Formula & Space group & Method & Mixing energy relative to Ti and Ag in the P63/mmc structure [meV atom⁻¹] & VRH Poisson's ratio & Longitudinal wave velocity of the polycrystalline aggregate [km s⁻¹] & Transverse acoustic velocity v_T in polycrystalline form [km s⁻¹] & Debye temperature from elastic constants [K] \\
\hline
Ti3Ag5 & Amm2 & DFT-PBEsol & 74.00 & 0.364 & 4.491 & 2.077 & 273.4 \\